Calculated properties

r2SCAN+rVV10 predicts that one Ar atom in organosilicate glass (SiCOH) with one methyl group to each Si (modelled as Si22C22O33H66) (at one cell's bottleneck, centred 1.78 Å from the nearest atom of the undisturbed glass, closest contact Ar to H 2.56 Å, at the transition state) (remark: the glass is a bond-switching model) has a Bader charge of Ar of -0.01 e, a largest displacement of an atom of the glass of 1.60 Å and a strain energy of the glass of 0.33 eV.